First-principles data

monoclinic Y2VIrRh2 (C2/m) / LAK (remark: doubtful: it includes the strain energy of another functional's geometry) / energy of mixing from Y2VIr3 and Y2VRh3 in the R-3m structure -7.775 meV/atom